First-principles data

| Crystal | Symmetry | System | Functional | Remark | Result |
|---|---|---|---|---|---|
| ordered Sn0.6Si0.3Ge0.1 | #160 | at 6 GPa | HSE06 | - | calculated E_g (direct) 0.331 eV |
| BeZn4SSe4 | #160 | - | PBEsol | - | calculated E_g (direct) 1.623 eV |
| CdV2Te4 | #12 | on the lattice of MgV2Te4 | HSE06 | - | largest local spin magnetic moment μ_spin 2.255 Bohr magnetons |
| CaTi2N3 | Immm | - | PBEsol | - | v_L (polycrystal) 8.666 km s⁻¹; transverse wave speed c_T in a polycrystalline solid 4.935 km s⁻¹; Debye temperature (elastic) 721.3 K |
| Pt3Ag5 | #166 | - | LAK | - | average volume per atom 17.7 Å³ per atom |
| B3PAsSb | #156 | - | PBEsol | - | static dielectric constant ε_0 10.6 |
| ScCo3B | #221 | - | MACE-MPA-0 (machine-learned potential) | without LO-TO splitting | highest optical phonon frequency at Γ 630 cm⁻¹ |
| SrBeSbH | #156 | - | HSE06 | - | softest optical mode frequency at q = 0 (negative if unstable) 121.7 cm⁻¹ |